Calculated properties

r2SCAN meta-GGA gives Mo₈GdCa₇Sr₈Ba₈O₄₇N (space group P1) a volumetric mass density of 5.45 g/cm³ and an energy relative to the most stable decomposition products of 19 meV/atom.